compound  symmetry  method  result
monoclinic Pt5Ba2Si4  C2/m  DFT-r2SCAN  Im ε_inter at ħω = 0.5 eV 29; Im ε_inter at ħω = 0.75 eV 33; Im ε_inter at ħω = 1 eV 23; Im ε_inter at ħω = 1.25 eV 16; Im ε_inter at ħω = 1.5 eV 14; Im ε_inter at ħω = 2 eV 14
rhombohedral ZnMg2Ba  R3m  DFT-r2SCAN  Im ε_inter at ħω = 3 eV 7.7; Im ε_inter at ħω = 5 eV 2.7
tetragonal In2ScCa  P4/mmm  DFT-r2SCAN  Im ε_inter at ħω = 0.5 eV 12; Im ε_inter at ħω = 0.75 eV 27; Im ε_inter at ħω = 1 eV 22; Im ε_inter at ħω = 1.25 eV 23; Im ε_inter at ħω = 1.5 eV 21; Im ε_inter at ħω = 2 eV 25
rhombohedral AgPd2Mg4  R-3m  DFT-r2SCAN  Im ε_inter at ħω = 0.5 eV 81; Im ε_inter at ħω = 0.75 eV 66; Im ε_inter at ħω = 1 eV 38; Im ε_inter at ħω = 1.25 eV 24; Im ε_inter at ħω = 1.5 eV 14; Im ε_inter at ħω = 2 eV 7.3
cubic Mn4K3F12  Im-3m  r²SCAN+U  Im ε_inter at ħω = 0.5 eV 2.9; Im ε_inter at ħω = 0.75 eV 0.69; Im ε_inter at ħω = 1 eV 0.26; Im ε_inter at ħω = 1.25 eV 0.13; Im ε_inter at ħω = 1.5 eV 0.09; Im ε_inter at ħω = 2 eV 0.02
monoclinic CoNiS4  P2/m  r²SCAN+rVV10  Im ε_inter at ħω = 0.5 eV 21; Im ε_inter at ħω = 0.75 eV 25; Im ε_inter at ħω = 1 eV 25; Im ε_inter at ħω = 1.25 eV 26; Im ε_inter at ħω = 1.5 eV 23; Im ε_inter at ħω = 2 eV 21
tetragonal AlAuNiNb  P4mm  DFT-r2SCAN  Im ε_inter at ħω = 0.5 eV 56; Im ε_inter at ħω = 0.75 eV 34; Im ε_inter at ħω = 1 eV 19; Im ε_inter at ħω = 1.25 eV 12; Im ε_inter at ħω = 1.5 eV 11; Im ε_inter at ħω = 2 eV 18
Ca2PdCu4As3  P-4m2  DFT-r2SCAN  Im ε_inter at ħω = 0.5 eV 31; Im ε_inter at ħω = 0.75 eV 14; Im ε_inter at ħω = 1 eV 14; Im ε_inter at ħω = 1.25 eV 17; Im ε_inter at ħω = 1.5 eV 18; Im ε_inter at ħω = 2 eV 18
hexagonal GaPd2Ba  P63/mmc  DFT-r2SCAN  Im ε_inter at ħω = 3 eV 6.4; Im ε_inter at ħω = 5 eV 4.6
CoPt4  I4/mmm  DFT-r2SCAN  Im ε_inter at ħω = 0.5 eV 112; Im ε_inter at ħω = 0.75 eV 72; Im ε_inter at ħω = 1 eV 48; Im ε_inter at ħω = 1.25 eV 39; Im ε_inter at ħω = 1.5 eV 31; Im ε_inter at ħω = 2 eV 23
orthorhombic Ni2ZrHf3  Fmm2  DFT-r2SCAN  Im ε_inter at ħω = 0.5 eV 129; Im ε_inter at ħω = 0.75 eV 94; Im ε_inter at ħω = 1 eV 57; Im ε_inter at ħω = 1.25 eV 44; Im ε_inter at ħω = 1.5 eV 33; Im ε_inter at ħω = 2 eV 22
tetragonal PaMnGe2O8  I-4m2  r²SCAN+U  Im ε_inter at ħω = 0.5 eV 2.1; Im ε_inter at ħω = 0.75 eV 3.9; Im ε_inter at ħω = 1 eV 5.2; Im ε_inter at ħω = 1.25 eV 4.6; Im ε_inter at ħω = 1.5 eV 2.7; Im ε_inter at ħω = 2 eV 0.85
cubic InMgYCa  F-43m  DFT-r2SCAN  Im ε_inter at ħω = 0.5 eV 28; Im ε_inter at ħω = 0.75 eV 78; Im ε_inter at ħω = 1 eV 22; Im ε_inter at ħω = 1.25 eV 17; Im ε_inter at ħω = 1.5 eV 20; Im ε_inter at ħω = 2 eV 20
Zr3Pt4Si4  Immm  DFT-r2SCAN  Im ε_inter at ħω = 3 eV 16; Im ε_inter at ħω = 5 eV 11
monoclinic Sn5Ga2In5  C2/m  DFT-r2SCAN  Im ε_inter at ħω = 0.5 eV 228; Im ε_inter at ħω = 0.75 eV 117; Im ε_inter at ħω = 1 eV 76; Im ε_inter at ħω = 1.25 eV 51; Im ε_inter at ħω = 1.5 eV 36; Im ε_inter at ħω = 2 eV 20
hexagonal RhSb  P63/mmc  DFT-r2SCAN  Im ε_inter at ħω = 0.5 eV 19; Im ε_inter at ħω = 0.75 eV 22; Im ε_inter at ħω = 1 eV 24; Im ε_inter at ħω = 1.25 eV 21; Im ε_inter at ħω = 1.5 eV 16; Im ε_inter at ħω = 2 eV 13